AlHf$_4$P(100) surface (space group I422, no. 97), film thickness 16.3 Å / DFT-r2SCAN / surface energy: 2.5 J/m2
NaCdSbS3 (space group C2/c), (110) surface, 8.5 Å film / SOGGA / surface energy: 0.4 J/m2
Y8ZnAl2 (space group C2/m), (010) surface, 7.6 Å film / DFT-PBEsol / surface energy: 1.1 J/m2
Ir$_5$PtSc$_6$(010) surface (space group Cmmm, no. 65), film thickness 13.3 Å / PET-OMAD-S (machine-learned potential) / surface energy: 1.9 J/m2
ReTe$_2$(001) surface (space group Pa-3, no. 205), film thickness 13.1 Å / vdW-DF2 (remark: doubtful: it includes the strain energy of another functional's geometry) / surface energy: 0.6 J/m2
O$_6$Si$_2$V(001) surface (space group C2/c, no. 15), film thickness 7.5 Å / DFT-r2SCAN / surface energy: 1.7 J/m2
La2SbO2 (space group I4/mmm), (100) surface, 8.0 Å film / HSE12s+SOC (remark: doubtful: it includes the strain energy of another functional's geometry) / surface energy: 0.8 J/m2
Ag$_2$IrZn$_8$(010) surface (space group Immm, no. 71), film thickness 10.1 Å / OFR2 (remark: doubtful: it includes the strain energy of another functional's geometry) / surface energy: 1.1 J/m2
Sr3CaZn2 (space group P4/mmm), (110) surface, 5.5 Å film / vdW-DF3-opt1 (remark: doubtful: it includes the strain energy of another functional's geometry) / surface energy: 0.5 J/m2
Co$_4$CuTi$_5$(110) surface (space group P4/mmm, no. 123), film thickness 4.1 Å / DFT-PBEsol / surface energy: 1.9 J/m2
Cu$_4$Pt$_5$W(110) surface (space group P4/mmm, no. 123), film thickness 7.8 Å / PET-OMat-S (machine-learned potential) / surface energy: 2.0 J/m2
wolframite-type InVO4 (space group P2/c), (001) surface, 4.9 Å film / MACE-MPA-0 (machine-learned potential) / surface energy: 0.6 J/m2
CoNiPt$_2$(11-20) surface (space group R-3m, no. 166), film thickness 5.3 Å / DFT-PBEsol / surface energy: 2.4 J/m2
Cu$_2$NiTi(001) surface (space group P4/nmm, no. 129), film thickness 10.4 Å / EAM (force field) / surface energy: 1.6 J/m2
AuHf$_4$Ir(110) surface (space group P4/mmm, no. 123), film thickness 4.6 Å / MS1 (remark: doubtful: it includes the strain energy of another functional's geometry) / surface energy: 1.9 J/m2
Al$_3$Cu$_8$(100) surface (space group C2/m, no. 12), film thickness 4.0 Å / DFT-r2SCAN / surface energy: 1.9 J/m2
Ag$_5$Sn(100) surface (space group Cmmm, no. 65), film thickness 6.3 Å / DFT-PBEsol / surface energy: 1.0 J/m2
InGaAs2 (space group R-3m), (11-20) surface, 9.6 Å film / DFT-HSE06 (remark: doubtful: it includes the strain energy of another functional's geometry) / surface energy: 0.2 J/m2
NiAgIn2 (space group Imm2), (010) surface, 10.8 Å film / DFT-HSE06 (remark: doubtful: it includes the strain energy of another functional's geometry) / surface energy: 0.9 J/m2
AgCu$_5$(010) surface (space group Amm2, no. 38), film thickness 3.9 Å / DFT-PBEsol / surface energy: 1.6 J/m2
Ba$_3$Cu$_2$Pd$_2$(010) surface (space group C2/m, no. 12), film thickness 10.9 Å / DFT-HSE06 (remark: doubtful: it includes the strain energy of another functional's geometry) / surface energy: 0.6 J/m2
Al$_3$Cu$_2$Ni$_2$(11-20) surface (space group R3m, no. 160), film thickness 6.7 Å / DFT-r2SCAN / surface energy: 1.5 J/m2
In5PAs4 (space group Imm2), (100) surface, 4.3 Å film / DFT-PBEsol / surface energy: 0.5 J/m2
Zr3Ir2RhGa3 (space group P-62m), (10-10) surface, 18.6 Å film / DFT-r2SCAN / surface energy: 2.2 J/m2